Simulation summary

Crystal, Symmetry, System, Theory, Remark, Isotropic hyperfine coupling constant of ¹⁷⁷Hf [MHz], Axial hyperfine constant b of hafnium-177 with A∥ = a + 2b [MHz]
monoclinic HfO2, P21/c, "Sc on Hf's site, charge 0, spin 1/2, about C1 symmetry, nucleus: Hf with 7 O at 2.04 to 2.23 Å, 2.23 Å from the atom with the most spin", DD-PBE0 on HSE06 geometries, "a lower, rearranged state exists; the isotropic part lacks core polarization", -14.1, -0.65